Calculated properties

[collision-limit rate theory on ωB97M-V//ωB97X-D3(BJ)] RhHCl2 + H2 → RhH2Cl + HCl (gas-phase protonolysis) (remark: this method missed its lab check on rates; no saddle was found, and the real rate may be far lower; one step's saddle wasn't found in DFT; the pair may lose H2 instead; needs a change of spin, so may be far slower): log10 of an upper bound on the reaction probability per collision (100 °C, singlet path, high-pressure limit) = -1.5, log10 of an upper bound on the reaction probability per collision (200 °C, singlet path, high-pressure limit) = -1.2, log10 of an upper bound on the reaction probability per collision (300 °C, singlet path, high-pressure limit) = -1.0, log10 of an upper bound on the reaction probability per collision (400 °C, singlet path, high-pressure limit) = -0.9
[collision-limit rate theory on ωB97M-V//ωB97X-D3(BJ)] ScBr2I + HI → ScBrI2 + HBr (gas-phase protonolysis) (remark: this method missed its lab check on rates; no saddle was found, and the real rate may be far lower): log10 of an upper bound on the reaction probability per collision (100 °C, high-pressure limit) = -1.9, log10 of an upper bound on the reaction probability per collision (200 °C, high-pressure limit) = -1.5, log10 of an upper bound on the reaction probability per collision (300 °C, high-pressure limit) = -1.3, log10 of an upper bound on the reaction probability per collision (400 °C, high-pressure limit) = -1.1